Calculated properties

Within r2SCAN+rVV10, an adsorbed Ag monomer on Ru(0001) with a complete H adlayer occupying the threefold fcc sites (not reacted with the substrate) (remark: this method missed its lab check) is found to have an atomic binding energy to the surface, referenced to the atom in vacuum (positive if bound) of 2.00 eV.

Within PBEsol, an isolated Ir adatom on H-passivated Si(111) with one H per top-layer Si atom (including reactions with the surface) (remark: the same calculation in r2SCAN+rVV10 missed its lab check; it reacts with the surface, and a lower structure may well be missing) is found to have an atomic binding energy to the surface, referenced to the atom in vacuum (positive if bound) of 6.37 eV.